Simulation summary

| Compound | Symmetry | Theory | Remark | net spin moment [μB per atom] |
|---|---|---|---|---|
| Heusler Cu2HfAl | No. 225 | PBEsol | - | 0.00 |
| NdTaO4 | No. 36 | r²SCANh | 4f moments left out | 0.00 |
| WRe | No. 129 | PBEsol | - | 0.00 |
| Y4As3 | No. 166 | optB86b-vdW | - | 0.00 |
| Sr2NbWO5N | Pmmm | rev-vdW-DF2 | - | 0.00 |
| B2 VRu | No. 221 | PBEsol | - | 0.00 |
| Cd2TeO5 | No. 63 | r2SCAN | - | 0.00 |
| Mo2AsTe4 | No. 164 | r²SCAN+rVV10 | - | 0.00 |
| TlEr2W2O8(AsO4) | C2/c | PBE0 | 4f moments left out | 0.00 |
| Sc4HO3 | Pm-3m | r2SCAN | - | 0.15 |
| MnFe2O5 | No. 58 | r²SCAN+U | - | 0.38 |
| Bi2In3O8 | C2/m | r2SCAN | the magnetic order is undecided | 0.05 |